Within r2SCAN with HSE06 band edges, a Cr$_{Nb}$ center in NbLaBa$_{2}$O$_{6}$ [C2/m] is found to have an unpaired electron number in the q = +1 state of 0.00, an unpaired electron number in the q = 0 state of 1, an unpaired electron number in the q = -1 state of 2 and an unpaired electron number in the q = -2 state of 3. Al$_{8}$Mn$_{4}$Sc(1 1 0) surface [I4/mmm] (top layer a half-occupied layer of Mn, then 2 Al) was studied in r2SCAN meta-GGA, where its m$_{loc}$ of the uppermost Mn sites equals 3.83 μB. Within r2SCAN meta-GGA, RuV$_{8}$(1 1 0) surface [I4/mmm] (top layer 3 V, then 3 V) is found to have a WF of 4.91 eV. A F$_{O}$ center in Ba$_{3}$As$_{2}$O$_{8}$ [R-3m] (Wyckoff 6c, x = 0, y = 0, z = 0.33, in the chemical potential limit that most favors the defect) was studied in r2SCAN with HSE06 band edges, where its formation energy (charge +1, Fermi level at VBM) equals -2.11 eV, its formation energy (charge 0, Fermi level at VBM) equals 1.91 eV and its formation energy (charge -1, Fermi level at VBM) equals 5.09 eV. Within r2SCAN meta-GGA, Be$_{4}$NiTi [F-43m] is found to have a V/N of 9.6 Å3/atom. C14 Laves phase Ru$_{2}$Sm(10-11) surface (top layer a half-occupied layer of Ru, then SmRu) was studied in r2SCAN meta-GGA (remark: 4f moments left out), where its m$_{loc}$ of the uppermost Ru sites equals 0.17 μB. The (110) surface of AgCd2InSe4 [I-42m] (ending in Cd2Se2 over AgInSe2, from the bulk band edges) was studied in r2SCAN+rVV10, where its electron affinity (EA) equals 5.18 eV. A Sr$_{i}$ center in Sr$_{2}$P$_{6}$O$_{17}$ [P2$_{1}$] was studied in HSE06 hybrid DFT (remark: further charges may be stable), where its transition level (2+/0) above E$_{v}$ equals 4.06 eV and its transition level (2+/0) below E$_{c}$ equals 3.42 eV. In$_{2}$Ba$_{7}$Se$_{6}$F$_{8}$(1 0 0) surface [C2/m] (top layer Se, then Se, BaIn, Ba, F, F and Se, from the bulk band edges) was studied in r2SCAN meta-GGA, where its electron affinity (EA) equals 4.46 eV. Interstitial Se in Zn8Se7S [F-43m] was studied in r2SCAN with HSE06 band edges, where its double donor level (2+/1+) above E$_{v}$ equals 0.12 eV, its double donor level (2+/1+) below E$_{c}$ equals 2.35 eV, its donor level (1+/0) above E$_{v}$ equals 0.41 eV and its donor level (1+/0) below E$_{c}$ equals 2.06 eV. Within r2SCAN with HSE06 band edges, a Mg$_{Sb}$ center in SbP$_{5}$O$_{14}$ [Pnma] (under the most favorable growth conditions for the defect) (remark: further charges may be stable) is found to have a formation energy for E$_{F}$ in the middle of the band gap of 0.43 eV. chalcopyrite GaCuSe$_{2}$(1 0 1) surface (top layer Se, then Ga, Se and Ga, from the bulk band edges) was studied in r2SCAN meta-GGA, where its VBM depth below vacuum equals 5.11 eV.